Calculated properties

PBEsol run on amorphous SiO2 with 4.1 OH/nm², band of the symmetric Si-O stretch of O bonded to two Si (mixed with the Si-C stretch of CH2 bonded to C and Si; the lower in wavenumber of 2 such; one mode per cell) at the reacting site after the step O-H* + O-Si(nPr)Cl2* → (O)2Si(nPr)Cl* + HCl (earlier: Si(nPr)Cl3 binds at O-H and loses Cl as HCl), in-plane cell area of 1.5 nm² (remark: such values missed their lab check in r2SCAN+rVV10; one small patch, and a learned potential made the glass; the product may have lower forms; less sure, as it couples to atoms that were held) finished: harmonic wavenumber = 678 cm-1